Calculated properties

AlGaAs2 (P-4m2) (on the lattice of AlGaP2) was studied in PBEsol, where its mean nearest-neighbour distance equals 2.360 angstrom and its ⟨d_NN⟩ (As site, 4-fold coordination) equals 2.361 angstrom. Within PBE+D3(BJ), ScBi₂SbTe₆ (R3m, #160) (+1.2% biaxial strain in the (0001) plane) is found to have a volume of 32.3 Å3/atom.